Computed values

Compound; Case; Functional; Remark; per-cell infrared absorption intensity for light polarized normal to the surface [km/mol]
clean (0001) surface of ruthenium; "band of the bend of CH bonded to two C and Ru (the 6th highest in wavenumber of 7 such; 3 modes per cell) at the reacting site after the step C5H5* → C5H4* + H* (earlier: Cp is adsorbed alone), 1.0 nm² per periodic cell"; rev-vdW-DF2; "not checked against measurements; the product may have lower forms"; 22